Computed values

Calculations on ordered W₀.₂₅Mo₀.₇₅S₂ (space group Pmm2) with GLLB-SC yield a direction-averaged hole mass m_h (harmonic mean) of 0.823 m0.
Calculations on Rb2CaH4 (space group I4/mmm) (-3% biaxial strain in the (110) plane) with WC yield a direction-averaged hole mass m_h (harmonic mean) of 1.250 m0, an energy difference ΔE with respect to the unstrained lattice of 5.227 meV per atom and an average of the two in-plane principal stresses (tension taken as positive) of -1.440 GPa.